Computed values

Formula; Case; Method; Remark; log10 of the gas-surface reaction rate in s⁻¹ per free site at a reactant gas pressure of 1 Torr and 100 °C; log10 of the gas-surface reaction rate in s⁻¹ per free site at a reactant gas pressure of 1 Torr and 200 °C; log10 of the gas-surface reaction rate in s⁻¹ per free site at a reactant gas pressure of 1 Torr and 300 °C; log10 of the gas-surface reaction rate in s⁻¹ per free site at a reactant gas pressure of 1 Torr and 400 °C; log10 k_ads→TS (k in s⁻¹) at 100 °C; log10 k_ads→TS (k in s⁻¹) at 200 °C
α-cristobalite SiO2(101) with 4.9 single silanols per nm²; reaction Co(CO)3(NO) → Co(CO)2(NO)* + CO (neutral ligand's displacement), 1.63 nm² cell; transition-state theory on ωB97M-V//r2SCAN+rVV10; "not checked against measurements; its electronic state is in doubt"; -6.0; -4.4; -3.3; -2.5; 0.0; 2.8